DFT results

Mg4NiIrIn2 (P-6m2); DFT (r2SCAN); Drude plasma frequency: 5.24 eV; root-mean-square Fermi velocity: 6.10 ×10⁵ m/s; product of resistivity and mean free path: 11.8 ×10⁻¹⁶ Ω m²; smallest principal plasma frequency: 3.99 eV; largest principal plasma frequency: 5.76 eV; resistivity scaling figure of merit ρλ for the best axis: 10.1 ×10⁻¹⁶ Ω m²
Pd1 S4 Y6 (No. 63); DFT (r2SCAN); Drude plasma frequency: 2.73 eV; root-mean-square Fermi velocity: 3.75 ×10⁵ m/s; product of resistivity and mean free path: 26.6 ×10⁻¹⁶ Ω m²; smallest principal plasma frequency: 1.76 eV; largest principal plasma frequency: 3.36 eV; resistivity scaling figure of merit ρλ for the best axis: 18.4 ×10⁻¹⁶ Ω m²
Fe1 Ru1 Sc1 (No. 74); DFT (r2SCAN); Drude plasma frequency: 3.81 eV; root-mean-square Fermi velocity: 3.71 ×10⁵ m/s; product of resistivity and mean free path: 14.0 ×10⁻¹⁶ Ω m²; smallest principal plasma frequency: 3.30 eV; largest principal plasma frequency: 4.60 eV; resistivity scaling figure of merit ρλ for the best axis: 10.9 ×10⁻¹⁶ Ω m²
Bi1 Ni2 Te3 (No. 12); r²SCAN+rVV10; Drude plasma frequency: 3.39 eV; root-mean-square Fermi velocity: 5.33 ×10⁵ m/s; product of resistivity and mean free path: 25.4 ×10⁻¹⁶ Ω m²; smallest principal plasma frequency: 2.43 eV; largest principal plasma frequency: 4.07 eV; resistivity scaling figure of merit ρλ for the best axis: 18.3 ×10⁻¹⁶ Ω m²
Hf1 Ir4 Sn6 (No. 121); DFT (r2SCAN); Drude plasma frequency: 2.85 eV; root-mean-square Fermi velocity: 4.48 ×10⁵ m/s; product of resistivity and mean free path: 28.2 ×10⁻¹⁶ Ω m²; smallest principal plasma frequency: 2.42 eV; largest principal plasma frequency: 3.55 eV; resistivity scaling figure of merit ρλ for the best axis: 19.5 ×10⁻¹⁶ Ω m²
Ge2 Mn3 Si1 Zr3 (No. 189); DFT (r2SCAN); Drude plasma frequency: 2.06 eV; root-mean-square Fermi velocity: 2.57 ×10⁵ m/s; product of resistivity and mean free path: 34.3 ×10⁻¹⁶ Ω m²; smallest principal plasma frequency: 1.55 eV; largest principal plasma frequency: 2.83 eV; resistivity scaling figure of merit ρλ for the best axis: 19.5 ×10⁻¹⁶ Ω m²
Sr3RhGe3 (Cmcm); DFT (r2SCAN); Drude plasma frequency: 2.41 eV; root-mean-square Fermi velocity: 3.23 ×10⁵ m/s; product of resistivity and mean free path: 28.4 ×10⁻¹⁶ Ω m²; smallest principal plasma frequency: 1.03 eV; largest principal plasma frequency: 3.42 eV; resistivity scaling figure of merit ρλ for the best axis: 14.1 ×10⁻¹⁶ Ω m²
C3 Fe7 (No. 186); DFT (r2SCAN); Drude plasma frequency: 2.47 eV; root-mean-square Fermi velocity: 2.06 ×10⁵ m/s; product of resistivity and mean free path: 20.3 ×10⁻¹⁶ Ω m²; smallest principal plasma frequency: 2.44 eV; largest principal plasma frequency: 2.53 eV; resistivity scaling figure of merit ρλ for the best axis: 20.0 ×10⁻¹⁶ Ω m²
Ba1 Cu1 S3 (No. 4); r²SCAN+rVV10; Drude plasma frequency: 1.56 eV; root-mean-square Fermi velocity: 2.04 ×10⁵ m/s; product of resistivity and mean free path: 43.6 ×10⁻¹⁶ Ω m²; smallest principal plasma frequency: 1.07 eV; largest principal plasma frequency: 1.95 eV; resistivity scaling figure of merit ρλ for the best axis: 30.0 ×10⁻¹⁶ Ω m²
Co1 Sc3 (No. 62); DFT (r2SCAN); Drude plasma frequency: 1.61 eV; root-mean-square Fermi velocity: 1.43 ×10⁵ m/s; product of resistivity and mean free path: 30.2 ×10⁻¹⁶ Ω m²; smallest principal plasma frequency: 1.36 eV; largest principal plasma frequency: 1.78 eV; resistivity scaling figure of merit ρλ for the best axis: 26.6 ×10⁻¹⁶ Ω m²
Ba6Ge5N2 (Pmmn); DFT (r2SCAN); Drude plasma frequency: 1.54 eV; root-mean-square Fermi velocity: 3.89 ×10⁵ m/s; product of resistivity and mean free path: 85.6 ×10⁻¹⁶ Ω m²; smallest principal plasma frequency: 0.29 eV; largest principal plasma frequency: 2.61 eV; resistivity scaling figure of merit ρλ for the best axis: 29.9 ×10⁻¹⁶ Ω m²
SrCa5Ag6 (P2/m); DFT (r2SCAN); Drude plasma frequency: 5.50 eV; root-mean-square Fermi velocity: 6.26 ×10⁵ m/s; product of resistivity and mean free path: 11.2 ×10⁻¹⁶ Ω m²; smallest principal plasma frequency: 5.41 eV; largest principal plasma frequency: 5.57 eV; resistivity scaling figure of merit ρλ for the best axis: 11.1 ×10⁻¹⁶ Ω m²
Ca1 Ge2 Mn1 Rh1 (No. 119); DFT (r2SCAN); Drude plasma frequency: 2.61 eV; root-mean-square Fermi velocity: 3.21 ×10⁵ m/s; product of resistivity and mean free path: 24.6 ×10⁻¹⁶ Ω m²; smallest principal plasma frequency: 2.19 eV; largest principal plasma frequency: 2.80 eV; resistivity scaling figure of merit ρλ for the best axis: 21.2 ×10⁻¹⁶ Ω m²
Fe3 Nb2 Pt4 (No. 12); DFT (r2SCAN); Drude plasma frequency: 3.42 eV; root-mean-square Fermi velocity: 3.36 ×10⁵ m/s; product of resistivity and mean free path: 15.3 ×10⁻¹⁶ Ω m²; smallest principal plasma frequency: 2.87 eV; largest principal plasma frequency: 3.90 eV; resistivity scaling figure of merit ρλ for the best axis: 12.1 ×10⁻¹⁶ Ω m²
F1 La1 Si1 (No. 63); DFT (r2SCAN); Drude plasma frequency: 2.04 eV; root-mean-square Fermi velocity: 4.00 ×10⁵ m/s; product of resistivity and mean free path: 51.9 ×10⁻¹⁶ Ω m²; smallest principal plasma frequency: 0.65 eV; largest principal plasma frequency: 2.58 eV; resistivity scaling figure of merit ρλ for the best axis: 36.4 ×10⁻¹⁶ Ω m²
Rh3 Sb1 (No. 194); DFT (r2SCAN); Drude plasma frequency: 3.89 eV; root-mean-square Fermi velocity: 3.53 ×10⁵ m/s; product of resistivity and mean free path: 12.2 ×10⁻¹⁶ Ω m²; smallest principal plasma frequency: 3.40 eV; largest principal plasma frequency: 4.72 eV; resistivity scaling figure of merit ρλ for the best axis: 8.88 ×10⁻¹⁶ Ω m²